DFT results

Crystal; System; Method; Remark; SD of the initial-state Al 2p CLS over atomic sites [eV]
Al₂O₃ layer on the (0001) surface of Al₀.₂₅Ga₀.₇₅N; mean line of the regular Al atoms inside the amorphous Al2O3 in a stack; PBEsol on HSE06 geometries; "one small model of the interface; the glass has partly ordered; the frozen core made Al's shifts 12% off in test molecules"; 0.39
metal-insulator-metal structure with W(110) electrodes and an amorphous Al₂O₃ dielectric; mean line of the regular Al atoms 3 to 5.5 Å from the metal in the amorphous Al2O3 in a stack; PBEsol on r2SCAN geometries; "one small model of the interface; the stack has a lower, rebuilt form; the frozen core made Al's shifts 12% off in test molecules"; 0.36